Calculated properties

With r2SCAN+rVV10, we obtain for a single F adatom on Cu(100) (remark: this method missed its lab check on barriers) an E_a for hopping along the fast-diffusion direction of 0.021 eV.